Calculated properties

When an O atom (bonded to 2 In, 1 Ga and 1 Zn; 3.94 Å from the defect) at an O vacancy holding one H (charge -1; as H on metal; the missing O was bonded to 2 In and 1 Ga; nearest metals Ga at 2.0 Å, In at 2.6 Å, In at 2.9 Å, Ga at 2.9 Å and Zn at 3.3 Å) in amorphous InGaZnO4 with a low mass density of 5.53 g cm⁻³ is calculated with HSE06 on r2SCAN geometries (remark: such values missed their lab check; a learned potential made the glass; metals trap two of the electrons, and in HSE06 such forms are almost never as stable as charge +1), the C_Q (e²qQ/h) of ¹⁷O is 2.49 MHz.